Simulation summary

When Pd3Rh3ScY5 in Imm2, #44 is calculated with HSE06, the ΔH_f is -1.03 eV per atom.
We ran HSE06 on Pd7CuAs2 in I4/mmm (remark: doubtful: it includes the strain energy of another functional's geometry) and found that its ΔH_f is -0.42 eV per atom.